1. Fe3Co2Pd2 (space group R3m): EAM (force field) lowest zone-centre optic mode frequency (negative when imaginary) 44.34 cm-1
2. ordered InAs₀.₆Sb₀.₄ (space group R3m, rhombohedral): DFT-r2SCAN (remark: doubtful: it includes the strain energy of another functional's geometry) heat of formation -0.30 eV atom⁻¹
3. V3S2Se4, sheet: DFT (LDA) net magnetization 0.13 μB per atom
4. boron arsenide, two-dimensional crystal: HSE06@PBE CBM depth below vacuum 3.93 eV
5. Zr4CN3 (space group R-3m), +1.5% biaxial strain in the (10-10) plane, other dimensions held: DFT-PBEsol mean NN distance 2.294 Å, shortest center-to-vertex distance in the C coordination polyhedron 2.301 Å, longest C bond length in the first coordination shell 2.315 Å
6. Ga₃P₂As (space group P3m1, trigonal), shear strain of +3% between the [11-20] and [0001] directions: DFT-PBEsol direction-averaged hole mass mh (harmonic mean) 0.171 mₑ, strain energy per atom 2.583 meV/atom, σ_shear 1.322 GPa
7. NiCoPt₂ (space group Cmmm, orthorhombic), biaxially strained by -2% in the (010) plane: MACE-MPA-0 (machine-learned potential) mean atomic volume 13.3 A^3/atom
8. Ru₃C (space group Cmcm, orthorhombic), external pressure of 6 GPa: DFT-PBEsol electronic density of states near the Fermi level (within about 0.2 eV) 0.920 states/eV per atom
9. Li₆Eu₆As₁₇ (space group I-43m, cubic): PBE+U heat of formation -0.50 eV atom⁻¹
10. ordered Mg₀.₁₂₅Zn₀.₈₇₅S₀.₇₅Se₀.₂₅ (space group P3m1, trigonal), biaxially strained by +3% in the (0001) plane: DFT-HSE06 computed minimum direct band gap 2.729 eV
11. ordered Ga₀.₅Al₀.₅P (space group Cm, monoclinic), biaxially strained by +3% in the (010) plane: GFN1-xTB (tight binding) strain energy per atom 16.91 meV/atom, average in-plane normal stress (+ tensile, − compressive) 3.994 GPa
12. ordered GeS₀.₅Se₀.₅ (space group Pmn2₁, orthorhombic): DFT-r2SCAN conduction-band effective mass 0.28 mₑ